{"formula": "Al(N(CH3)2)2Cl on Al-terminated Al3Ti(110)", "xc": "r²SCAN+rVV10//rev-vdW-DF2", "remark": "the same calculation in rev-vdW-DF2 missed its lab check", "adsorption energy E_ads (negative = bound) [eV]": -3.00, "ΔE_f (vs. Al(s), CH4(g), NH3(g), HCl(g), H2(g)) [eV]": -0.36}
{"formula": "gas-phase ion-pair formation e⁻ + n-C3F7OCF=CF2 → CF3CFCF2OCFCF2⁺ (rearranged) + F⁻ + e⁻", "case": "parent molecule: perfluoro(propyl vinyl ether)", "xc": "r²SCAN-D4//ωB97X-D3(BJ)", "remark": "not checked against measurements; a ground state's spin is unsure", "0 K thermochemical limit for the reaction [eV]": 10.59}